Computed values

tetragonal Al2GaInP4 (space group P-4m2) by DFT-PBE → minimum optical phonon frequency ω_min at the Γ point (imaginary modes negative) 70.67 cm⁻¹, mean clamped-ion dielectric constant 9.411, mean long-wavelength refractive index 3.068
rutile tin dioxide by DFT (r2SCAN) (remark: doubtful) → hole conductivity effective mass (directional harmonic mean) 1.421 m₀
CaAl2Si2-type BaCd2As2 (space group P-3m1) by vdW-DF → atomic volume 30.1 Å³ per atom
TaReS2Te2 (space group Imm2), +3% biaxial strain in the (010) plane by DFT-PBE → N(E) within ~0.4 eV of E_F 0.505 states/eV per atom